crystal  space group  case  functional  remark  result  experimental value
chalcopyrite ZnSiAs2  I-42d  -  DFT (PBEsol)  -  formation energy per atom -0.17 eV per atom  formation enthalpy -0.241 eV/atom
Hf2BTe  No. 166  -  DFT (PBEsol)  -  electron-phonon resistivity at 300 K 26.5 μΩ cm  -
Ti3VRh2Pt2  No. 69  -  MACE-MPA-0 (machine-learned potential)  not the ground state  formation energy per atom -0.73 eV per atom  -
Cr4Ru  No. 87  +1% biaxial strain parallel to (001)  HSE06 hybrid DFT  without LO-TO splitting  highest-frequency Γ mode without LO–TO splitting 330 cm^-1  -
ordered CaI0.5Cl1.5  No. 8  -  rVV10  without LO-TO splitting  highest-frequency Γ mode without LO–TO splitting 269 cm^-1  -
PtTe5  Cmmm  at 3 GPa  optB88-vdW  -  near-Fermi-level density of states (DOS, window half-width ≈ 0.2 eV) 0.366 states/eV per atom  -
Pb7S5SeTe  R3m  -  DFT (PBEsol)  without LO-TO splitting  highest-frequency Γ mode without LO–TO splitting 226 cm^-1  -
ordered Ba0.5Ca0.5HfO3  No. 44  using the SrCaHf2O6 cell parameters  r²SCAN+D3(BJ)-ATM  -  calculated band gap 4.71 eV  -
ordered Sr0.5Ca0.5Mn2Ge2  No. 65  -  r²SCAN+rVV10  -  near-Fermi-level density of states (DOS, window half-width ≈ 0.2 eV) 0.360 states/eV per atom; spin polarization around the Fermi energy 23.12 %; largest single-site spin moment (m_max) 3.960 μ_B  -
ordered GaAs0.5Sb0.5  No. 156  6 GPa  PET-OMAD-S (machine-learned potential)  without LO-TO splitting  highest-frequency Γ mode without LO–TO splitting 277 cm^-1  -
Rb4HFBr2  P2/m  -  HSE06 hybrid DFT  doubtful  CBM effective mass 0.98 m₀  -
Fr4CuBr3  No. 65  -  r2SCAN meta-GGA  -  cell parameter a 10.59 angstrom; unit cell dimension b 14.94 angstrom; length of lattice vector c 5.274 angstrom; mass density 4.756 g cm⁻³; nearest-neighbor distance averaged over all atoms 3.731 angstrom; avg. distance from Fr to its 6 NNs 3.737 angstrom  -
CaMgZn2Cd  No. 119  -  HSE06 hybrid DFT  -  near-Fermi-level density of states (DOS, window half-width ≈ 0.2 eV) 0.442 states/eV per atom  -
Au2ZnSnS3Te  Cm  on the lattice of Au2CdSnS3Te  PET-MAD-S 1.6 (machine-learned potential)  -  minimum optical phonon frequency ω_min at the Γ point (imaginary modes negative) 34.41 cm^-1  -
Au2InSn3  No. 115  -  HSE06 hybrid DFT  -  minimum optical phonon frequency ω_min at the Γ point (imaginary modes negative) 28.92 cm^-1  -
Ca2HfZrP4  P2/m  -  r2SCAN meta-GGA  -  minimum optical phonon frequency ω_min at the Γ point (imaginary modes negative) 88.60 cm^-1  -
CsBaGaCl6  No. 149  -  MACE-MPA-0+D3(BJ) (machine-learned potential)  -  polycrystalline shear modulus in the Voigt-Reuss-Hill approximation 4.37 GPa; aggregate Young's modulus Y (VRH) 11.81 GPa; elastic stiffness c11 24.96 GPa; elastic stiffness c12 18.37 GPa; elastic stiffness c13 8.83 GPa; elastic stiffness c33 12.04 GPa  -
Li4AgCl5  R3m  -1% uniaxial strain along [1-100]  r2SCAN meta-GGA  -  average strain perpendicular to the loading direction 0.359 %  -
MnFeGa  No. 107  -  PET-OMat-S (machine-learned potential)  -  minimum optical phonon frequency ω_min at the Γ point (imaginary modes negative) 197.4 cm^-1  -
Sc2AuCuGe2  No. 156  -  DFT (PBEsol)  doubtful  300 K lattice-scattering resistivity in the basal plane 34.83 μΩ cm; 300 K lattice-scattering resistivity along c 98.92 μΩ cm; electron-phonon coupling constant λ 0.097; electronic mean free path ℓ at 300 K 25.19 nm  -
MoNbS2Se2  Amm2  -  BEEF-vdW  -  near-Fermi-level density of states (DOS, window half-width ≈ 0.4 eV) 0.517 states/eV per atom  -
Cd2Zn4Se3Te3  No. 156  -  HSE06 hybrid DFT  -  calculated band gap 0.95 eV  -
BaAlGaSiSe6  No. 1  -  DSH  -  calculated band gap 3.66 eV  -
GeSi4  I-4m2  -  HSE06 hybrid DFT  without LO-TO splitting  highest-frequency Γ mode without LO–TO splitting 511 cm^-1  -
MnFe2Si3  No. 65  using the MnFe2Ge3 cell parameters  r2SCAN meta-GGA  -  near-Fermi-level density of states (DOS, window half-width ≈ 0.2 eV) 0.473 states/eV per atom; spin polarization around the Fermi energy 19.04 %; largest single-site spin moment (m_max) 2.700 μ_B  -
LaLuY2O6  No. 6  +1% axial strain in the [100] direction  DFT (PBEsol)  -  mean atomic volume 13.8 Å3/atom  -
TaPt  No. 51  +1% axial strain in the [001] direction  r2SCAN meta-GGA  -  mean atomic volume 16.3 Å3/atom  -
Au2Ag2In  No. 12  -  DFT (PBEsol)  -  electron-phonon resistivity at 300 K 5.8 μΩ cm  -
Cs2CdO2  No. 139  -  r²SCAN+rVV10  -  calculated band gap 2.03 eV  -
RaAlInTe4  I222  +2.4% uniaxial strain along [100], other dimensions held  r2SCAN meta-GGA  without LO-TO splitting  highest-frequency Γ mode without LO–TO splitting 304 cm^-1  -
HfPtNiSi2  I-4m2  -  PET-OMat-S (machine-learned potential)  without LO-TO splitting  highest-frequency Γ mode without LO–TO splitting 529 cm^-1  -
wurtzite CdS  P63mc  -  DFT (PBEsol)  -  minimum optical phonon frequency ω_min at the Γ point (imaginary modes negative) 44.07 cm^-1; mean phonon thermal conductivity κph at a temperature of 300 K 14.10 W m⁻¹ K⁻¹; lattice thermal conductivity κ⊥ (normal to c) at 300 K 13.86 W m⁻¹ K⁻¹; κL along the c axis at 300 K 14.57 W m⁻¹ K⁻¹; average κL at 300 K (isotopically pure) 14.85 W m⁻¹ K⁻¹  thermal conductivity 20 W/(m K) (300 K, approximate), thermal conductivity 14 W/(m K) (greenockite, in the basal plane), thermal conductivity 0.2 W/(cm K) (wurtzite, along c)